First-principles data

Zn₂Hg₂SeS₂Te (Pm) was studied in r2SCAN meta-GGA, where its volume equals 26 Å³ per atom. GaBiCl₆ (P312) was studied in r²SCAN+D3(BJ), where its volume equals 28 Å³ per atom.